Calculated properties

1. ordered CdAs₁.₅P₀.₅ in C2: B1WC (remark: doubtful: it includes the strain energy of another functional's geometry) ΔH_mix relative to CdAs₂ (I4122) and CdP₂ (I4122) 11.33 meV per atom